First-principles data

the reaction Rh(Me-amd)(CO)2* → Rh(CO)2* + Me-amd* on Rh(111) precovered with 1.9 Me-amd per nm² (1.57 nm² cell, Me-amd: N,N'-dimethylacetamidinate) was studied in r2SCAN+rVV10//rev-vdW-DF2 (remark: the same calculation in rev-vdW-DF2 missed its lab check on clean surfaces' barriers; the saddle has no imaginary mode on a rigid slab; the saddle is mainly another motion than the bond's breaking; the slab's lower magnetic state isn't used; it binds differently on the clean surface), where its energy of the transition state less that on the clean surface, both relative to the gas equals 0.04 eV.

Within rev-vdW-DF2, the reaction SiH3Cl* → SiH3* + Cl* on Si-terminated PtSi(011) (axes b < a < c) precovered with 15.8 Si per nm² (1.58 nm² cell) (remark: this method missed its lab check on clean surfaces' barriers; the search may have missed a lower arrangement of the layer; it binds differently on the clean surface) is found to have an energy of the transition state less that on the clean surface, both relative to the gas of -0.04 eV.

Within r2SCAN+rVV10//rev-vdW-DF2, the reaction Ir(MeCp)(cod)* → Ir(MeCp)* + cod* on Ir(111) precovered with 5.6 CO per nm² (1.61 nm² cell, cod: 1,5-cyclooctadiene) (remark: the same calculation in rev-vdW-DF2 missed its lab check on clean surfaces' barriers; a lower path, on which other bonds change too, may exist; DFT didn't follow the whole path; the clean surface's value is doubtful) is found to have an energy of the transition state less that on the clean surface, both relative to the gas of 0.53 eV.

the reaction HCOOH* → HCO* + OH* on Ru(0001) precovered with 0.6 cymene per nm² (1.59 nm² cell, cymene: p-cymene) was studied in rev-vdW-DF2 (remark: this method missed its lab check on clean surfaces' barriers; the clean surface's cell may differ in width), where its energy of the transition state less that on the clean surface, both relative to the gas equals 0.06 eV.

Within RPBE//rev-vdW-DF2, Mo(CH2CHCH2)4* + O* → Mo(CH2CHCH2)3* + CH2CH(CH2)O* over Mo(110) at an O precoverage of 9.1 per nm² (cell cross-section 1.75 nm^2) (remark: the barrier may be far too high, as the path may not begin at the reactant's lowest pose; the path's real top is probably higher; only an estimate, as no saddle converged; it binds differently on the clean surface; the clean surface's cell may differ in width; the clean surface's value is doubtful) is found to have an energy of the transition state less that on the clean surface, both relative to the gas of 1.95 eV.

the elementary step SiH3CH3* → SiH2CH3* + H* on the Si termination of tetragonal MoSi2(112) at 16.9 nm⁻² F precoverage (cell cross-section 1.24 nm^2) was studied in rev-vdW-DF2 (remark: this method missed its lab check on clean surfaces' barriers; the layer has a lower arrangement that the search missed; the surface itself rearranges; the layer rearranges into a higher form than its reference, and a lower one may exist; may include a further rebuilding of the surface; only an estimate, as no saddle converged; it binds differently on the clean surface), where its energy of the transition state less that on the clean surface, both relative to the gas equals 1.22 eV.

Within r2SCAN+rVV10//rev-vdW-DF2, TaI5* → TaI4* + I* on the Al-terminated Al3Ta(110) surface with 3.6 CH3CH(CH2)CH3/nm² preadsorbed (cell cross-section 1.4 nm^2) (remark: the same calculation in rev-vdW-DF2 missed its lab check on clean surfaces' barriers; the layer rearranges into a higher form than its reference, and a lower one may exist; it binds differently on the clean surface; the top lies below the separated reactants or products) is found to have an energy of the transition state less that on the clean surface, both relative to the gas of 1.86 eV.

Within optB88-vdW//rev-vdW-DF2, the reaction Sc(Me-amd)Cp2* + H* → ScCp2* + HMe-amd* on Al/Sc-terminated Al3Sc(111) precovered with 6.9 H per nm² (2.03 nm² cell, HMe-amd: N,N'-dimethylacetamidine, Me-amd: N,N'-dimethylacetamidinate) (remark: the same calculation in rev-vdW-DF2 missed its lab check on clean surfaces' barriers; the layer rearranges into a higher form than its reference, and a lower one may exist; the search may have missed a lower arrangement of the layer; only an estimate, as no saddle converged; the clean surface's cell may differ in width; the clean surface's value is doubtful) is found to have an energy of the transition state less that on the clean surface, both relative to the gas of 0.26 eV.

Within r2SCAN+rVV10//rev-vdW-DF2, the elementary step WOF4* → WOF3* + F* on the Si termination of tetragonal WSi2(112) at 18.5 nm⁻² W precoverage (cell cross-section 1.24 nm^2) (remark: the same calculation in rev-vdW-DF2 missed its lab check on clean surfaces' barriers; the layer is metastable; only an estimate, as no saddle converged; it binds differently on the clean surface; the clean surface's value is doubtful) is found to have an energy of the transition state less that on the clean surface, both relative to the gas of -5.50 eV.

Within optB88-vdW//rev-vdW-DF2, the dissociation of adsorbed Al(CH3)3 into adsorbed Al(CH3)2 and CH3 on the Al/Rh-terminated RhAl(110) surface bearing 5.9 Cl atoms per nm² (cell cross-section 1.01 nm^2) (remark: the same calculation in rev-vdW-DF2 missed its lab check on clean surfaces' barriers; the layer rearranges into a higher form than its reference, and a lower one may exist; the clean surface's value is doubtful) is found to have an energy of the transition state less that on the clean surface, both relative to the gas of 0.66 eV.

Within rev-vdW-DF2, the dissociation of adsorbed SiH3N(CH3)2 into adsorbed SiH2N(CH3)2 and H on PF3-precovered Ni/Si-terminated NiSi(111) (2.6 PF3/nm²) (cell cross-section 1.16 nm^2) (remark: this method missed its lab check on clean surfaces' barriers; the saddle has no imaginary mode on a rigid slab; the layer rearranges into a higher form than its reference, and a lower one may exist; it binds differently on the clean surface; the clean surface's value is doubtful) is found to have an energy of the transition state less that on the clean surface, both relative to the gas of 0.38 eV.

Within r2SCAN+rVV10//rev-vdW-DF2, the reaction H2* + Cl* → HCl* + H* on Si-terminated CoSi2(111) precovered with 9.9 Cl per nm² (cell cross-section 1.12 nm^2) (remark: the same calculation in rev-vdW-DF2 missed its lab check on clean surfaces' barriers; the layer has a lower arrangement that the search missed; the barrier may be too high, as the path starts above the reactants' lowest state; may include a further rebuilding of the surface; it binds differently on the clean surface) is found to have an energy of the transition state less that on the clean surface, both relative to the gas of 1.73 eV.

Within rev-vdW-DF2, the splitting of H2* into 2 H* on Si-terminated TaSi2(10-12) with Cl precoverage of 5.2 per nm² (cell cross-section 1.53 nm^2) (remark: this method missed its lab check on clean surfaces' barriers; the clean surface's value is doubtful; it binds differently on the clean surface) is found to have an energy of the transition state less that on the clean surface, both relative to the gas of -0.33 eV.

Within rev-vdW-DF2, the reaction Ru(C6H6)(chd)* → Ru(chd)* + C6H6* on Al-terminated RuAl(100) precovered with 16.1 H per nm² (1.61 nm² cell, chd: 1,3-cyclohexadiene) (remark: this method missed its lab check on clean surfaces' barriers; DFT didn't follow the whole path; it binds differently on the clean surface; the clean surface's value is doubtful) is found to have an energy of the transition state less that on the clean surface, both relative to the gas of -1.36 eV.

Within rev-vdW-DF2, SiH2I2* → SiHI2* + H* on Cl-precovered Co/Si-terminated CoSi(100) (8.5 Cl/nm²) (cell cross-section 1.17 nm^2) (remark: this method missed its lab check on clean surfaces' barriers; the layer rearranges into a higher form than its reference, and a lower one may exist; it binds differently on the clean surface; the clean surface's value is doubtful) is found to have an energy of the transition state less that on the clean surface, both relative to the gas of 3.18 eV.

Within r2SCAN+rVV10//rev-vdW-DF2, the reaction NbBr5* + H* → NbBr4* + HBr* on Si-terminated NbSi2(10-12) precovered with 9.8 H per nm² (1.53 nm² cell) (remark: the same calculation in rev-vdW-DF2 missed its lab check on clean surfaces' barriers; the barrier may be too high, as the path starts above the reactants' lowest state; the saddle has no imaginary mode on a rigid slab; the layer rearranges into a higher form than its reference, and a lower one may exist; the clean surface's value is doubtful) is found to have an energy of the transition state less that on the clean surface, both relative to the gas of 1.89 eV.

TiI4* → TiI3* + I* on the Al-terminated Al3Ti(110) surface with 5.7 C2H5/nm² preadsorbed (cell cross-section 1.4 nm^2) was studied in r2SCAN+rVV10//rev-vdW-DF2 (remark: the same calculation in rev-vdW-DF2 missed its lab check on clean surfaces' barriers; the saddle has no imaginary mode on a rigid slab; the program warned about an electronic state; the layer rearranges into a higher form than its reference, and a lower one may exist; it binds differently on the clean surface), where its energy of the transition state less that on the clean surface, both relative to the gas equals 2.87 eV.

SiH3CH3(ads) → CH3(ads) + SiH3(ads) on Mo3Si(110) (Si termination, F precoverage 17.7 nm⁻²) (cell cross-section 1.35 nm^2) was studied in optB88-vdW//rev-vdW-DF2 (remark: the same calculation in rev-vdW-DF2 missed its lab check on clean surfaces' barriers; the surface itself rearranges; the layer rearranges into a higher form than its reference, and a lower one may exist; only an estimate, as no saddle converged; it binds differently on the clean surface), where its energy of the transition state less that on the clean surface, both relative to the gas equals 3.86 eV.

Within r2SCAN+rVV10//rev-vdW-DF2, the reaction NiCp(NO)* → Ni(NO)* + (Cp)* on Ni-terminated δ-Ni2Si(100) (axes b < a < c) precovered with 13.4 Si per nm² (1.05 nm² cell) (remark: the same calculation in rev-vdW-DF2 missed its lab check on clean surfaces' barriers; the barrier may be too high, as the path starts above the reactants' lowest state; the surface itself rearranges; the clean surface was searched harder than the layer; DFT didn't follow the whole path; it binds differently on the clean surface) is found to have an energy of the transition state less that on the clean surface, both relative to the gas of 0.52 eV.